Calculated properties

Y2Pd5Si2 (yttrium palladium silicide) in #123, Zn substitutional on Si (Zn_Si), 1 in every 8 substituted by r2SCAN+SOC (remark: doubtful: it includes the strain energy of another functional's geometry) => ΔE_sub 1.1 eV
Y-Sc-Pd compound YScPd in #157, neutral Sc-on-Y antisite defect (Sc_Y), 27-atom host supercell by GGA-PBEsol => density of states N(E) averaged over approximately EF ± 0.4 eV 1.083 states/eV per atom
YAlGeO5 in #55, Bi substitutional on Ge (Bi_Ge), 1 in every 4 substituted by r²SCAN (remark: doubtful) => cell spin magnetic moment 0.500 Bohr magnetons, maximum site-projected spin moment 0.105 Bohr magnetons
B5P2AsBi2 in #1 by PBEsol+D3(BJ) => electron effective mass m* 0.26 m_e
Mg-Pd-Au compound MgPdAu6 in #139, (100) face, 6.0 Å slab by r²SCAN => mean nearest-neighbor separation 2.823 angstrom, film thickness (nucleus to nucleus) 4.044 angstrom, minimum atomic pair distance r_min 2.782 angstrom
ScHfIrCu in F-43m by HSEsol => density of states N(E) averaged over approximately EF ± 0.4 eV 0.495 states/eV per atom
V2Pd2C (vanadium palladium carbide) in #166, neutral B in an interstitial position (B_i), 35-atom host supercell by r²SCAN => maximum atomic displacement in the host lattice 0.234 angstrom
MgCd2Zn3Te6 (magnesium cadmium zinc telluride) in #6, neutral Te vacancy (V_Te) (site 2 of 6), 24-atom host supercell by rMS-RPBEl => calculated widest DOS gap near the Fermi level EF 0.680 eV, calculated occupied-unoccupied gap 0.680 eV
Co-Sn compound Co2Sn13 in #2 by r2SCAN+SOC => density of states N(E) averaged over approximately EF ± 0.4 eV 0.395 states/eV per atom
Fe2Co2PtNi in P3m1, neutral Co-on-Pt antisite, 36-atom cell, from the pure elements by r²SCAN => formation energy 0.5 eV
La-Cu-Al-In compound La2Cu8AlIn in #71 by WC => calculated energy band gap 0.0 eV
BaMg11Zn in C2/m by GGA-PBEsol => density of states N(E) averaged over approximately EF ± 0.4 eV 0.463 states/eV per atom